{"compound": "ZnWO4", "space_group": "P2/c", "system": "P substituting for Zn, 1 in 8", "method": "r2SCAN+rVV10", "remark": "doubtful: differences from other cells or methods may come from unequal k-meshes, smearings or other settings", "largest local spin magnetic moment μ_spin [Bohr magnetons]": 0.408}
{"compound": "LaCrF6(001) slab", "space_group": "Fm-3m", "system": "4.2-Å-thick slab", "method": "r2SCAN+SOC", "largest local spin magnetic moment μ_spin [Bohr magnetons]": 2.797, "largest magnitude of the atomic orbital moment μL [Bohr magnetons]": 0.036}
{"compound": "Sr3MnN3", "space_group": "Cmcm", "method": "GGA-PBEsol", "largest local spin magnetic moment μ_spin [Bohr magnetons]": 1.341}
{"compound": "Sr2SnF8", "space_group": "C2/m", "system": "niobium incorporated on the tin sublattice (Nb_Sn), sublattice concentration 1/4", "method": "r²SCAN", "remark": "doubtful: two programs disagree under PBEsol", "largest local spin magnetic moment μ_spin [Bohr magnetons]": 0.556}
{"compound": "orthorhombic DyAlO3", "observed": "ordered moment 8.2 μB (for Dy, 1.5 K)", "method": "MS-B86bl", "largest local spin magnetic moment μ_spin [Bohr magnetons]": 4.805}
{"compound": "CoTeO3(001) slab", "space_group": "Pnma", "system": "5.3-Å-thick slab", "method": "HISS", "remark": "not the ground state", "largest local spin magnetic moment μ_spin [Bohr magnetons]": 2.647}
{"compound": "YSeO3F", "space_group": "P21/c", "system": "H substituting for O (3-fold site), 1 in 12", "method": "r2SCAN+rVV10", "remark": "doubtful: the result may have an error that comes from the set-up or the analysis", "largest local spin magnetic moment μ_spin [Bohr magnetons]": 0.188}
{"compound": "TaMo2CrN2", "space_group": "P4mm", "method": "HSE", "remark": "doubtful", "largest local spin magnetic moment μ_spin [Bohr magnetons]": 2.745}